## amorphous hydrogenated carbon (a-C:H) containing 36 at.% hydrogen (C96H54 model), one NO molecule, at the bottleneck of a single glass model, 17-ring of C atoms, centered 1.46 Å from the nearest atom of the undeformed glass, closest gas–glass pair N–H at 1.98 Å
r2SCAN+rVV10 results
remark: not checked against measurements; the glass is a bond-switching model; the search can miss sites where the gas takes an electron or reacts; a lower path may be missing
permeation barrier (highest point on the lowest-barrier path through the glass, relative to the free gas): 1.38 eV
energy barrier for diffusion along the easiest path through the glass (highest point minus lowest-energy site): 1.72 eV
permeation-barrier zero-point correction ΔE_ZPE: 0.05 eV

## metal-ferroelectric-metal stack of (001)-oriented P4mm PbTiO3 and Pd(001) electrodes at zero bias, 16 cation planes thick, ending in TiO2 below and PbO above, fcc Pd strained to fit the film, abrupt single-domain model, polarized away from the top interface
r2SCAN+rVV10 results
remark: not checked against measurements; carriers spilled into the film in r2SCAN+rVV10, so barriers and fields reflect a pinned band edge, not the interface
zero-field P⊥ of the film-center structure: 50.7 μC cm⁻²
dielectric displacement at the film centre: 47.9 μC cm⁻²

## isolated neutral Ga–Te atom pair, lowest of the calculated electronic states
scalar-relativistic r2SCAN results
energy of the second-lowest electron configuration found relative to the lowest at r = 0.45 Å: 0.21 eV
energy of the second-lowest electron configuration found relative to the lowest at r = 0.5 Å: 0.48 eV
energy of the second-lowest electron configuration found relative to the lowest at r = 0.6 Å: 0.46 eV
energy of the second-lowest electron configuration found relative to the lowest at r = 0.7 Å: 0.72 eV

## a single O adatom on monolayer WSe2
rev-vdW-DF2 results
remark: not checked against measurements
adatom adsorption energy E_ads (gas-phase atom as zero, negative if bound): -3.528 eV

## non-crystalline Al2O3 with 7.2 surface OH groups per square nanometer, reaction [C6H5O]* + MoO2Cl2 → Cl* + [C6H5O]MoO2Cl at a full inhibitor layer of phenol (bound by phenol + OH* → C6H5O* + H2O; 3.6 per nm²), less one molecule per cell,, simulation cell cross-section 1.11 nm²
r2SCAN+rVV10 results
remark: one patch of a glass that a learned potential made; the slab has a lower form
q_Bader of the reacting Al atom at the transition state: 2.58 e
q_Bader of the reacting O atom at the transition state: -1.34 e
q_Bader of the reacting Mo atom at the transition state: 2.53 e
q_Bader of the reacting Cl atom at the transition state: -0.62 e

## gaseous MoCl5, name: molybdenum pentachloride
ωB97X-D3(BJ) results
zero point energy (ZPE): 0.192 eV
lowest harmonic vibrational frequency: 29 cm⁻¹
highest harmonic frequency ω_max: 474 cm⁻¹

## iridium (Fm-3m), free-standing (100) nanofilm (thickness 4.04 nm), 21-layer slab at 300 K, current in the [001] direction
RPBE on rescaled r2SCAN geometries results
remark: not checked against measurements; a lower magnetic state may have been missed
ballistic conductance per unit width: 91.4 G₀/nm
conductance per unit cross-section in the ballistic limit: 1.73 ×10¹⁵ S/m²
ballistic conductance per unit area relative to bulk: 0.863
conductivity ratio σ/σ_bulk assuming equal, constant relaxation times: 0.729

## amorphous In-Ga-Zn oxide (In:Ga:Zn = 5:1:3), O atom (bonded to 2 In and 2 Zn; 3.22 Å from the defect) at an O vacancy holding one H (charge -1; as H on metal; the missing O was bonded to 1 Ga and 2 Zn; nearest metals Zn at 2.0 Å, Zn at 2.0 Å, Ga at 2.1 Å, In at 2.6 Å and Ga at 3.3 Å)
LAK on r2SCAN geometries results
remark: such values missed their lab check; a learned potential made the glass; metals trap two of the electrons, and in HSE06 such forms are almost never as stable as charge +1; the sign means little, as η is near 1
¹⁷O quadrupole coupling C_Q (eQV_zz/h): -1.87 MHz

## trimolybdenum silicide (Pm-3n), freestanding 0.48-nm-diameter nanowire oriented along the [100] direction, periodic Mo4Si2 cell of 6 atoms, current parallel to the wire, at 300 K
r²SCAN results
remark: not checked against measurements; gapped, so only thermal carriers conduct and the value is very unsure
ballistic Landauer conductance: 0.0138 G₀
conductance per unit cross-section in the ballistic limit: 0.0060 ×10¹⁵ S/m²
ballistic conductance per unit area relative to bulk: 0.0073
conductivity ratio σ/σ_bulk assuming equal, constant relaxation times: 0.0040

## Re (P63/mmc), H migration by the interstitial mechanism, at the highest saddle for diffusion along [001], H next to 3 Re
r²SCAN results
lower vibrational energy ħω of H perpendicular to the migration path (host atoms fixed): 247 meV
higher H vibrational frequency ħω normal to the jump path in a rigid host lattice: 247 meV

## isolated neutral O–Ne atom pair, different orbitals for different spins, lowest state found
scalar-relativistic r2SCAN results
net unpaired electron count at an internuclear distance of 0.3 Å: 2
net unpaired electron count at an internuclear distance of 0.35 Å: 2
net unpaired electron count at an internuclear distance of 0.4 Å: 2
net unpaired electron count at an internuclear distance of 0.45 Å: 4
net unpaired electron count at an internuclear distance of 0.5 Å: 2
net unpaired electron count at an internuclear distance of 0.6 Å: 0.00

## Bi-doped Ge (Fd-3m, 8.1×10²⁰ cm⁻³, 1.85 at.% substitutional Bi), periodic dopants in charge state q = 0, undoped lattice parameters from r2SCAN, w/o SOC, CB edge taken as Ec(L)
TASK on r2SCAN geometries results
remark: the same calculation in HSE06 missed its lab check; the sampled k-points may miss some valleys
shift of the absorption edge to higher energy in the dopant-free host with the same number of extra electrons in jellium: 0.564 eV
optical effective mass m*_opt of the dopant-free host with as many extra electrons and a uniform neutralizing background: 0.170 m_0
bare free-carrier plasmon energy of the impurity-free host with the same number of added electrons in jellium: 2.56 eV

## reaction SbO(OH)(g) + e⁻ → SbO(g) + OH⁺(g) + 2e⁻
B2GP-PLYP-D3(BJ)//ωB97X-D3(BJ) results
remark: not checked against measurements
thermochemical threshold at 0 K: 16.55 eV

## gas-phase reaction ZrCl3(OiPr) → ZrCl3 + OiPr
a collision-limit estimate on PBE0-D3(BJ) results
remark: not checked against measurements
log10 of the upper limit to the high-pressure-limit rate constant (s⁻¹) at 200 °C: -34.5
log10 of the upper limit to the high-pressure-limit rate constant (s⁻¹) at 300 °C: -25.3
log10 of the upper limit to the high-pressure-limit rate constant (s⁻¹) at 400 °C: -18.7

## clean Ru(0001) surface, tetrakis(tert-butoxo)hafnium adsorbed on a full inhibitor layer of butanal (bound by butanal → C4H7O* + ½ H2; 3.8 per nm²), simulation cell cross-section 1.57 nm²
transition-state theory on optB88-vdW//r2SCAN+rVV10 results
remark: not checked against measurements; with estimated vibrations
Arrhenius activation energy of molecular desorption at 250 °C: 1.27 eV
log10(k_des/s⁻¹) for molecular desorption at 150 °C: 5.7
log10(k_des/s⁻¹) for molecular desorption at 250 °C: 8.6
log10(k_des/s⁻¹) for molecular desorption at 350 °C: 10.5

## loss of one O atom from adsorbed CH2CH(CH2)O to the Mo(321) surface, leaving CH2CHCH2* and O*
rev-vdW-DF2 results
d(C–O) at the transition state for the bond being cleaved: 1.78 Å
magnitude of the imaginary frequency at the transition state in the rigid-slab approximation: 490 cm⁻¹
net adsorbate charge at the transition state from Bader analysis: -1.45 e
ΔZPE‡ (forward): -0.05 eV

## rearranged a-Si3N4 slab with NH2 and NH species, one impact of a neutral 15 eV Ar atom, incident along the normal, on a line that passes 1.12 Å from N 4.2 Å below the top and 0.41 Å from Si 5.2 Å below the top, slab at 0 K, at the moment of the greatest force on the projectile
r2SCAN+rVV10 on r2SCAN geometries results
remark: not checked against measurements; one trajectory, not a mean; a learned potential made the glass
potential energy change ΔE_pot from the resting slab and far-off projectile: 5.28 eV

## the gas-phase reaction BH2(SiMe3) → BH2 + SiMe3
a collision-limit estimate on ωB97M-V//PBE0-D3(BJ) results
remark: not checked against measurements
log10 of the upper limit to the high-pressure-limit rate constant (s⁻¹) at 200 °C: -23.2
log10 of the upper limit to the high-pressure-limit rate constant (s⁻¹) at 300 °C: -16.0
log10 of the upper limit to the high-pressure-limit rate constant (s⁻¹) at 400 °C: -11.1

## the gas-phase ion-pair formation e⁻ + SnOCl → SnCl⁺ + O⁻ + e⁻
B2GP-PLYP-D3(BJ)//ωB97X-D3(BJ) results
remark: not checked against measurements
thermochemical threshold at 0 K: 9.04 eV

## the gas-phase dissociative ionization e⁻ + TiF3 → TiF2⁺ + F + 2 e⁻
PBE0-D3(BJ)//ωB97X-D3(BJ) results
remark: not checked against measurements
thermochemical threshold at 0 K: 14.10 eV

## platinum (Fm-3m), nitrogen interstitial at a coherent twin boundary (CTB) lying on (111)
r²SCAN results
remark: not checked against measurements
defect–fault interaction energy at the energetically preferred fault site, negative if attractive: -0.202 eV

## gaseous BHFCl⁺, doublet, cation of: chlorofluoroborane
ωB97X-D3(BJ) results
boron–hydrogen distance: 1.288 Å
boron–fluorine distance: 1.261 Å
boron–chlorine distance: 1.719 Å
θ_Cl-B-F: 140 degrees
θ_Cl-B-H: 92 degrees
θ_F-B-H: 128 degrees

## bcc W(100) roughened by 0.5 monolayer of its own atoms on random lattice sites, mean of 2 samples, 161 Å² surface cell
LAK + Boltzmann transport results
remark: the same calculation in r2SCAN missed its lab check; the bare face reconstructs in this cell
diffuse scattering fraction 1 - p (0 for specular scattering): 0.841
surface-scattering contribution to the resistivity–thickness product per surface, thick-film limit: 19.28 μΩ cm nm

## a parallel bilayer of MoSe2 on WSe2 in AbA BcB stacking, sites lettered from the bottom, anions in capitals, strained to a common lattice
optB86b-vdW results
remark: not checked against measurements
energy of the valence band top measured from the vacuum level above: -5.301 eV
CBM vs. vacuum (top surface): -4.023 eV

## native oxide of molybdenum, modeled as amorphous MoO3 with 4.1 OH per nm², reaction [C4H9S]* + Hf(NMe2)4 → NMe2* + [C4H9S]Hf(NMe2)3 (Hf(NMe2)4 = tetrakis(dimethylamido)hafnium) at a full inhibitor layer of butanethiol (bound by BuSH + OH* → C4H9S* + H2O; 4.1 per nm²), less one molecule per cell,, 10 Pa gas pressure, 1.46 nm² cell
transition-state theory on rev-vdW-DF2//r2SCAN+rVV10 results
remark: not checked against measurements; in the adsorbed product the ligand only bridges to the surface; no saddle was found; one patch of a glass that a learned potential made; the products lie above the transition state; with estimated vibrations
log₁₀ of the net reaction rate per surface site (s⁻¹) at 150 °C, side reactions ignored: -6.1
log₁₀ of the net reaction rate per surface site (s⁻¹) at 250 °C, side reactions ignored: -4.6
log₁₀ of the net reaction rate per surface site (s⁻¹) at 350 °C, side reactions ignored: -4.1

## Cl in place of one Cu atom 3.7 Å below the Cu(110) surface
rev-vdW-DF2 results
remark: this method missed its lab check on pure metals
substitution energy ΔE_sub (Cl source: HCl gas minus 0.5 H2, Cu sink: solid Cu): 2.15 eV

## gaseous C5F12, name: perfluoropentane
ωB97M-V//ωB97X-D3(BJ) results
F 2p AO contribution to the ionized MO (vertical ionization): 57 %
C 2p AO contribution to the ionized MO (vertical ionization): 37 %
√⟨r²⟩ of the orbital emptied upon vertical ionization: 2.1 Å

## the gas-phase protolysis SiHCl3 + CH3OH → SiCl3OCH3 + H2
PW6B95-D3(BJ)//ωB97X-D3(BJ) results
heat of reaction ΔH at 298 K: -104.0 kJ/mol

## gaseous GaOI⁻, doublet, anion of: iodooxogallium
ωB97X-D3(BJ) results
harmonic wave number ν̃ of vibration 1 of 3 in order of increasing energy: 113 cm⁻¹
harmonic wave number ν̃ of vibration 2 of 3 in order of increasing energy: 181 cm⁻¹
harmonic wave number ν̃ of vibration 3 of 3 in order of increasing energy: 788 cm⁻¹

## borophosphosilicate glass (BPSG) with 3 B and 2 P atoms per 14 Si atoms (Si28B6P4O75 cell), reaction B-O + NH3 → B-NH2 + H-O of one molecule with one B-O bond, single typical bond, r = 1.35 Å, nearest neighbors 3 O for the attacked B and 1 B + 1 Si for the leaving O, θ = 149° at that O, molecule alongside but not yet reacted
r2SCAN+rVV10 results
remark: the glass is a bond-switching model; other bonds change too
Bader charge on the attacked B atom: 2.43 e
QTAIM charge of the leaving O atom: -1.63 e
AIM charge on the nitrogen atom from the reactant molecule: -1.33 e
Bader effective charge of the H atom that undergoes transfer: 0.47 e

## tungsten digermanide (Pnma), after r2SCAN structural relaxation, unit cell with b < a < c
r²SCAN results
resistivity–mean free path product for transport along a, constant-λ approximation: 87.5 ×10⁻¹⁶ Ω m²
b-axis ρ₀λ figure of merit in the constant-mean-free-path approximation: 56.6 ×10⁻¹⁶ Ω m²
ρ₀λ product along c (constant mean free path approximation): 80.7 ×10⁻¹⁶ Ω m²
resistivity-mean free path product ρλ in the constant-λ approximation (from the orientationally averaged conductivity): 72.3 ×10⁻¹⁶ Ω m²

## gas-phase dissociative ionization e⁻ + GaMe2(SH) → GaMe2 + SH⁺ + 2 e⁻
PBE0-D3(BJ)//ωB97X-D3(BJ) results
remark: not checked against measurements
thermochemical threshold at 0 K: 14.13 eV